DFT results

Within r2SCAN+rVV10, the reaction ZrBr3* + F* → Zr vacancy + ZrFBr3(g) at a top Zr atom (originally bonded to 6 F) on (-111) face of β-ZrF4 (cell area 1.80 nm²) (remark: not checked against measurements; a state may be metastable) is found to have a desorption energy of the etching product of 1.96 eV.